First-principles data

r²SCAN+U predicts that tavorite lithium iron fluorosulfate has an rms atomic displacement of lithium per Cartesian direction at 298 K of 0.143 Å, an rms atomic displacement of iron per Cartesian direction at 298 K of 0.100 Å, an rms atomic displacement of sulfur per Cartesian direction at 298 K of 0.096 Å, an rms atomic displacement of oxygen per Cartesian direction at 298 K of 0.125 Å and an rms atomic displacement of fluorine per Cartesian direction at 298 K of 0.118 Å.
r2SCAN gives ThCr2Si2-type LaCo₂P₂ an rms atomic displacement of lanthanum per Cartesian direction at 298 K of 0.078 Å, an rms atomic displacement of cobalt per Cartesian direction at 298 K of 0.074 Å and an rms atomic displacement of phosphorus per Cartesian direction at 298 K of 0.075 Å.
r2SCAN gives CaAuAl in Pnma an rms atomic displacement of calcium per Cartesian direction at 298 K of 0.099 Å, an rms atomic displacement of gold per Cartesian direction at 298 K of 0.095 Å and an rms atomic displacement of aluminum per Cartesian direction at 298 K of 0.098 Å.
r2SCAN gives cubic perovskite cesium magnesium fluoride an rms atomic displacement of cesium per Cartesian direction at 298 K of 0.087 Å, an rms atomic displacement of magnesium per Cartesian direction at 298 K of 0.084 Å and an rms atomic displacement of fluorine per Cartesian direction at 298 K of 0.097 Å.
r²SCAN+rVV10 predicts that KNdTe₄ in P4/nbm, no. 125 has an rms atomic displacement of potassium per Cartesian direction at 298 K of 0.155 Å, an rms atomic displacement of neodymium per Cartesian direction at 298 K of 0.110 Å and an rms atomic displacement of tellurium per Cartesian direction at 298 K of 0.120 Å.
r2SCAN predicts that barium orthogermanate in P2₁/m, no. 11 has an rms atomic displacement of barium per Cartesian direction at 298 K of 0.122 Å, an rms atomic displacement of germanium per Cartesian direction at 298 K of 0.099 Å and an rms atomic displacement of oxygen per Cartesian direction at 298 K of 0.137 Å.
r²SCAN+U predicts that CrSnO(BO₃) in Pnma, no. 62 has an rms atomic displacement of chromium per Cartesian direction at 298 K of 0.061 Å, an rms atomic displacement of tin per Cartesian direction at 298 K of 0.077 Å, an rms atomic displacement of boron per Cartesian direction at 298 K of 0.072 Å and an rms atomic displacement of oxygen per Cartesian direction at 298 K of 0.079 Å.
r2SCAN gives BiScIrO₆ in P-31c, no. 163 an rms atomic displacement of bismuth per Cartesian direction at 298 K of 0.088 Å, an rms atomic displacement of scandium per Cartesian direction at 298 K of 0.081 Å, an rms atomic displacement of iridium per Cartesian direction at 298 K of 0.065 Å and an rms atomic displacement of oxygen per Cartesian direction at 298 K of 0.093 Å.